Simulation summary

At the r2SCAN+SOC level, Al3PAsSb in P3m1 shows an average electron effective mass of 0.34 m_0.
At the HSE06 level, Sr3Li2Mg2P4 in P-3m1 shows an average electron effective mass of 0.42 m_0.
According to PBEsol, ordered AlP0.25As0.75 in P-4m2 has an average electron effective mass of 0.30 m_0.
At the r2SCAN level, KMgTeI in P3m1 shows an average electron effective mass of 0.24 m_0.